crystal	system	theory	quadrupole coupling eQVzz/h of ²⁷Al [MHz]	net spin on the atom (in its Voronoi cell) [electrons]
aluminum nitride (AlN)	defect pair of a titanium dopant on an aluminum site and an oxygen dopant on a nitrogen site (Ti(Al)–O(N)), charge +1, spin 1/2, about Cs symmetry, nucleus: Al with 3 N at 1.85 to 1.88 Å and 1 O at 1.93 Å, 3.08 Å from the atom with the most spin	r2SCAN on HSE06 geometries	14.6	0.003